Simulation summary

| formula | functional | remark | result |
|---|---|---|---|
| MgCu2-type NdPt2 (110) on top of bixbyite Ho2O3 (110) | r2SCAN+rVV10 | - | shortest nearest-neighbour distance across the interface 2.27 angstrom; interface dipole potential 1.34 eV |
| film of cubic ScSb (100) on cubic ZnS (100), fit 2 | r2SCAN+rVV10 with HSE06 band edges | this method failed a lab check: a barrier's change between two metals on one substrate | n-SBH 1.73 eV; p-SBH 1.68 eV |
| Ta (110) on a TiO2-terminated BaTiO3 (001) substrate | r2SCAN+rVV10 | this method failed a lab check: a work of adhesion's change between two substrates | work of separation 3.36 J/m²; work of adhesion Wad (at most 2γ_metal) 3.36 J/m²; Young contact angle θY 79.9 deg |
| monoclinic AlNbO4 (20-1) on cubic SrN2O6 (100) | r2SCAN+rVV10 with HSE06 band edges | - | valence band offset Ev(film) − Ev(substrate) 2.40 eV; conduction band offset Ec(film) − Ec(substrate) 1.73 eV |